Simulation summary

crystal, symmetry, theory, atomic volume [Å³ per atom]
CuMg7, "P-6m2, No. 187", r²SCAN, 20
AgIn3Ti12, "P4/mmm, No. 123", r²SCAN, 18